{"formula": "LiCaGe2", "sg": "Pnma", "case": "r2SCAN structure, axes b < a < c", "xc": "PBEsol + Boltzmann transport with a constant mean free path", "remark": "the same calculation in r2SCAN missed its lab check; so anisotropic that a polycrystal's value can lie far from the mean", "nH(295 K) from the magnitude of the mean Hall coefficient [×10²² cm⁻³]": 0.879, "Hall mobility at 295 K divided by the mean free path in nm [cm²/Vs]": 2.49}
{"formula": "gas-phase fragmentation of the ReO3F⁻ anion to F⁻ and neutral ReO3", "xc": "ωB97M-V//ωB97X-D3(BJ)", "remark": "not checked against measurements", "energy of dissociation at 0 K [eV]": 3.95}
{"formula": "ScAl", "sg": "No. 221", "case": "Sc–Al vacancy pair", "xc": "DFT-r2SCAN", "remark": "not checked against measurements; uses lower magnetic states in which it wasn't relaxed", "Eb (Al vacancy and Sc vacancy, > 0 is attractive) [eV]": -0.06}
{"formula": "monoclinic (P21/c) Hf0.5Zr0.5O2", "case": "clamped to the polar phase's (001) plane at -1% biaxial strain, in its own lowest orientation, one quasi-random Hf16Zr16O64 cell", "xc": "DFT-r2SCAN", "remark": "not checked against measurements", "orientationally averaged static dielectric constant, clamped cell": 18.4, "out-of-plane static permittivity at fixed strain, long axis along the film normal and twofold axis in plane": 15.5, "average high-frequency dielectric constant ε∞": 4.73, "lowest eigenvalue of the clamped static dielectric tensor": 15.2, "ε2^S (static, ε1^S ≤ ε2^S ≤ ε3^S, principal values)": 19.6, "largest eigenvalue of the static dielectric tensor at fixed strain": 20.3}
{"formula": "InP", "sg": "No. 216", "case": "under (110)[1-10] shear, all other stress components relaxed", "xc": "DFT-PBEsol", "remark": "the same calculation in r2SCAN missed its lab check; another distortion may set in much earlier", "theoretical strength in shear τth (first local maximum of the Cauchy stress) [GPa]": 4.62}
{"formula": "gaseous Zn(NCO)⁻", "case": "singlet, anion of: (isocyanato)zinc", "xc": "ωB97X-D3(BJ)", "harmonic wavenumber of normal mode 1 of 6 in order of increasing frequency [cm⁻¹]": 42, "harmonic wavenumber of normal mode 2 of 6 in order of increasing frequency [cm⁻¹]": 234, "harmonic wavenumber of normal mode 3 of 6 in order of increasing frequency [cm⁻¹]": 663, "harmonic wavenumber of normal mode 4 of 6 in order of increasing frequency [cm⁻¹]": 672, "harmonic wavenumber of normal mode 5 of 6 in order of increasing frequency [cm⁻¹]": 1336, "harmonic wavenumber of normal mode 6 of 6 in order of increasing frequency [cm⁻¹]": 2251}
{"formula": "the reaction Rh(cyclo[CCHCHCHCH])* → Rh* + cyclo[CCHCHCHCH]* on Si-terminated MnP-type RhSi(011) (axes b < a < c)", "xc": "optB88-vdW//rev-vdW-DF2", "remark": "the same calculation in rev-vdW-DF2 missed its lab check; the saddle has no imaginary mode on a rigid slab", "reaction barrier measured from the adsorbed reactant [eV]": 1.58}
{"formula": "gaseous Ru(allyl)I(CO)2", "case": "name: (allyl)dicarbonyliodoruthenium", "xc": "ωB97M-V//ωB97X-D3(BJ)", "ground-state multiplicity": 1}
{"formula": "tetragonal perovskite BaTiO3", "case": "substitutional carbon on the oxygen site, at the 2c position, 2 × Ti at ⟨d⟩ = 1.99 Å", "xc": "r²SCAN with HSE06 band edges", "remark": "the perfect host is probably unstable at 0 K; a charge may not be stable; the host's gap is unsure", "E(0/-) - E_VBM [eV]": 2.45, "E_CBM - E(0/-) [eV]": 0.85, "E(-/2-) - E_VBM [eV]": 2.49, "E_CBM - E(-/2-) [eV]": 0.81}
{"formula": "gas-phase reaction Ru(cyclo[CHCHCHCHN])(EtCp) + Si(OH)4 → Ru(cyclo[CHCHCHCHN])(OSi(OH)3) + EtCpH", "case": "second reactant: a molecular model of a silanol, in a model with no Si-H; surface modeled: silica; EtCpH: 1-ethylcyclopentadiene", "xc": "ωB97M-V//ωB97X-D3(BJ)", "remark": "not checked against measurements; the new group bends back onto the metal, which a surface may not allow", "ΔrH(298 K) [kJ mol⁻¹]": 232.0, "ΔG_rxn (100 °C, 1 bar) [kJ mol⁻¹]": 225.0, "ΔG_rxn (200 °C, 1 bar) [kJ mol⁻¹]": 223.7, "ΔG_rxn (300 °C, 1 bar) [kJ mol⁻¹]": 222.5, "ΔG_rxn (400 °C, 1 bar) [kJ mol⁻¹]": 221.5}
{"formula": "antipolar orthorhombic (Pbca) ZrO2 with Mg on 3.12% of the cation sites and compensating vacancies on 1.56% of the O sites", "case": "clamped to the polar phase's (001) plane at +1% biaxial strain, in its own lowest orientation, one quasi-random Zr31MgO63 cell", "xc": "DFT-PBEsol", "remark": "not checked against measurements", "calculated bandgap (counting any defect levels) [eV]": 3.7}
{"formula": "magnesium–iridium neutral-atom pair in isolation", "case": "Mg → Ir (at rest), vs. E_lab, classical scattering on the repulsive part of V(r), lowest state found", "xc": "scalar-relativistic r²SCAN", "remark": "not checked against measurements", "elastic stopping cross section at 113 eV [eV Å²]": 84.1, "elastic stopping cross section at 338 eV [eV Å²]": 155, "elastic stopping cross section at 1126 eV [eV Å²]": 268, "elastic stopping cross section at 3379 eV [eV Å²]": 404}
{"formula": "bare Co(0001)", "case": "surface Co atom (bonded to 9 Co, and to 2 C of the adsorbate; 0.2 Å above the adsorbate-free surface's top heavy atom) beside reacted AlEt3 (split into C4H10Al (on Co) and C2H5 (on Co)), coverage 1.19 per nm²", "xc": "PBEsol ΔSCF on r²SCAN+rVV10 geometries", "remark": "its lab check passed, but had no case like this; other products may be lower; about the mean of a spin-split line", "Co 2p3/2 relative binding energy (substrate line set to zero) [eV]": -0.14}
{"formula": "bare α-Al2O3(0001) slab", "case": "ordered monolayer of the sulfonic acid C18H38O3S (R-SO3H → RSO3* + H*, R = octadecyl, H* on a surface anion), 5.11 molecules/nm², 1 per cell", "xc": "optB88-vdW on rev-vdW-DF2 geometries", "remark": "not checked against measurements", "energy change per molecule on reaction of the gas with the uncoated surface (negative if energy is released) [eV]": -4.55}
{"formula": "Ti3AlC2", "sg": "No. 194", "case": "monocrystalline, zero surface specularity, mean over crystallographic orientations", "xc": "RPBE + a Boltzmann size-effect model", "remark": "not checked against measurements; its bulk resistivity comes from a calculation that missed its lab check", "resistivity of a 5 nm wide square wire at 295 K [μΩ·cm]": 104, "resistivity of a 10 nm wide square wire at 295 K [μΩ·cm]": 68.0, "resistivity of a 20 nm wide square wire at 295 K [μΩ·cm]": 49.6, "resistivity of a 50 nm wide square wire at 295 K [μΩ·cm]": 38.9}
{"formula": "gas-phase dissociative ionization e⁻ + HfCl4(NCMe) → HfCl4⁺ + MeCN + 2 e⁻", "case": "NCMe: acetonitrile", "xc": "B2GP-PLYP-D3(BJ)//ωB97X-D3(BJ)", "remark": "not checked against measurements", "reaction threshold energy from thermochemistry at 0 K [eV]": 12.22}
{"formula": "amorphous SiO2 surface bearing 4.1 OH groups per nm²", "case": "reaction C4H12NSi* + H2 → C4H13NSi + H* at a full inhibitor layer of bis(dimethylamino)dimethylsilane (bound by SiMe2(NMe2)2 + H* → SiC4H12N* + C2H7N; 2.1 per nm²), 1.45 nm² supercell", "xc": "r²SCAN+rVV10", "remark": "one patch of a glass that a learned potential made; the slab has a lower form", "Si–H separation at the saddle point for the bond that forms [Å]": 1.82, "H–O separation at the saddle point for the bond that forms [Å]": 1.44, "transition-state distance of the cleaved H-H bond [Å]": 0.85, "dTS(Si–O) of the bond cleaved in the reaction [Å]": 2.34, "lower bound on the saddle-point imaginary frequency [cm⁻¹]": 644, "ZPE contribution to the energy of the transition state measured from the separated reactants [eV]": 0.12}
{"formula": "gaseous AsF2Cl", "case": "name: chlorodifluoroarsine", "xc": "ωB97M-V//ωB97X-D3(BJ)", "vertical IP [eV]": 11.81}
{"formula": "gas-phase dissociative electron attachment e⁻ + Ga(allyl)Me2 → GaMe2 + allyl⁻", "xc": "PBE0-D3(BJ)//ωB97X-D3(BJ)", "remark": "not checked against measurements", "reaction threshold energy from thermochemistry at 0 K [eV]": 2.04}
{"formula": "gaseous CoF2Cl", "case": "name: chlorodifluorocobalt", "xc": "B2GP-PLYP-D3(BJ)//ωB97X-D3(BJ)", "remark": "not checked against measurements; an electronic state is unsure", "EA_v [eV]": 3.80}
{"formula": "ZrO2 (polar orthorhombic Pca2₁) doped with Cr on 18.8% of the cation sublattice and charge-balanced by vacancies on 4.69% of O sites", "case": "cell and ions relaxed to zero stress, single Zr26Cr6O61 SQS cell", "xc": "DFT-HSE06", "remark": "not checked against measurements; the polar phase is strongly distorted", "cell parameter a [Å]": 5.216, "unit-cell parameter b [Å]": 5.032, "cell parameter c [Å]": 5.064}
{"formula": "beta-Si3N4", "sg": "P63/m", "case": "C on Si's site next to O on N's site, charge -2, spin 1/2, on the N site with 3 Si at a mean 1.74 Å, about C1 symmetry, nucleus: Si with 4 N at 1.72 to 1.74 Å, 2.51 Å from the atom with the most spin", "xc": "DFT-HSE06", "remark": "the isotropic part lacks core polarization", "weakest principal silicon-29 hyperfine coupling [MHz]": -8.71, "²⁹Si A-tensor principal component of second-largest magnitude [MHz]": -10.0, "²⁹Si principal hyperfine coupling constant of largest magnitude [MHz]": -12.2}
{"formula": "e + SiH(NSi2H6) → H + Si(NSi2H6)+ + 2e (dissociative ionization, gas phase)", "xc": "CCSD(T)//ωB97X-D3(BJ)", "remark": "not checked against measurements", "reaction threshold energy from thermochemistry at 0 K [eV]": 9.52}
{"formula": "dissociation of adsorbed CH into C and H adatoms on Rh(111) with 4.0 preadsorbed C atoms per nm²", "case": "surface cell area 1.01 nm²", "xc": "rev-vdW-DF2", "remark": "this method missed its lab check on clean surfaces' barriers", "reaction barrier measured from the adsorbed reactant [eV]": 1.30, "activation barrier for the back reaction starting from separately adsorbed products [eV]": 0.56, "change in transition-state energy from the clean surface, with both energies relative to the gas [eV]": 0.57}
{"formula": "CH2-bridged OSG (SiCOH) with CH2 at 25% of the bridging sites (modeled as Si32C16O48H32)", "case": "reaction Si-C + HCl → Si-Cl + H-C of one molecule with one Si-C bond, a single 1.9 Å bond, picked for its low product energy, between the attacked Si (bound to 1 O, 3 C) and the leaving C (bound to 2 H, 2 Si, angles to the bond 108°, 109°, 117°)", "xc": "rev-vdW-DF2 on r²SCAN+rVV10 geometries", "remark": "barely checked against measurements; the glass is a bond-switching model; probably about 0.2 eV too low, to judge by coupled cluster on molecules", "TS energy (relative to the isolated molecule and bare glass) [eV]": 2.12, "activation energy relative to the molecule's lowest-energy state next to the bond [eV]": 2.25}
{"formula": "the reaction CCC(C)CCHCO* → CHCC(C)CC* + CO* on Ru(10-11)", "xc": "optB88-vdW//rev-vdW-DF2", "remark": "not checked against measurements", "reaction energy relative to isolated adsorbed species, without coadsorbate interactions [eV]": -0.67}
{"formula": "CuAl2", "sg": "No. 140", "case": "substitutional vanadium on the copper site", "xc": "DFT-r2SCAN", "remark": "it's magnetic in only some functionals", "Ω_rel (supercell size: 192 sites) [Å^3]": 7.2, "minimum interatomic distance between the defect atom and Cu [Å]": 2.43, "Bader charge of the V defect atom [e]": -0.27, "local magnetic moment of the V defect atom, positive when parallel to the cell's total moment [Bohr magnetons]": 1.46}
{"formula": "amorphous In-Ga oxide (In:Ga = 1:1)", "case": "O atom (of those within 4 Å) whose 1s level changes most at an O vacancy holding one H (charge +1)", "xc": "HSE06 on r²SCAN geometries", "remark": "such values missed their lab check; a learned potential made the glass; some sites include a lasting rearrangement of the glass", "unsigned ¹⁷O QCC (C_Q), avg. of 12 sites [MHz]": 4.09, "minimum magnitude of the ¹⁷O quadrupolar coupling constant C_Q over 12 sites [MHz]": 1.68, "maximum magnitude of the ¹⁷O quadrupolar coupling constant C_Q over 12 sites [MHz]": 6.21, "site-to-site variation in the absolute ¹⁷O quadrupole coupling constant C_Q (1σ, 12 sites) [MHz]": 1.63}
{"formula": "aqueous half-reaction [Cu(CH3S)(H2O)4]⁺ + e⁻ ⇌ [Cu(CH3S)(H2O)2] + 2 H2O", "case": "ligand, in any protonation state: methanethiolate", "xc": "r²SCAN-D4/SMD//B3LYP-D4 with no outer waters and a literature proton hydration energy", "remark": "the same calculation in ωB97M-V/SMD missed its lab check; the method's mean absolute error on like measurements is 0.26 V", "E° vs SHE [V]": 0.27}
{"formula": "AlCl(ad) + H(ad) → Al(ad) + HCl(ad) on Al/Sc-terminated Al3Sc(111)", "xc": "harmonic transition-state theory on RPBE//rev-vdW-DF2", "remark": "only an estimate, as no saddle converged", "log10 of the forward rate constant in s⁻¹ at 200 °C, per site at unit coverages": -5.7, "log10 of the forward rate constant in s⁻¹ at 300 °C, per site at unit coverages": -2.3, "log10 of the forward rate constant in s⁻¹ at 400 °C, per site at unit coverages": 0.2, "common logarithm of the rate constant of the back reaction in s⁻¹ per site, at 300 °C and unit coverages": 12.6}
{"formula": "second intermediate in the aqueous cleavage of the Ge-Si bond of Ge(SiH3)(OH)2-SiH3 (a cluster model of SiGe) by F⁻", "case": "2 further explicit waters, etchant at 1 mol/L, associative path; at this point: with the bond broken and a new group on the center", "xc": "ωB97M-V/SMD//B3LYP-D4", "partial charge on the central Ge from IAO population analysis [e]": 1.35, "intrinsic atomic orbital (IAO) charge of the departing silicon [e]": -0.28, "Wiberg bond order (WBO) of the new germanium–fluorine bond": 0.57}
{"formula": "substitutional B at the Ru site 2.1 Å below the Al/Ru-terminated RuAl(110) surface", "case": "B displaced from the lattice site after relaxation", "xc": "rev-vdW-DF2", "B z-coordinate relative to the top atoms of the clean slab (positive towards vacuum) [Å]": -1.25, "distance of B from the ideal lattice position [Å]": 1.22, "distance between B and the closest Ru atom [Å]": 2.08, "distance between B and the closest Al atom [Å]": 2.24, "B Bader charge [e]": -0.30, "maximum atomic displacement d_max in the host [Å]": 0.84}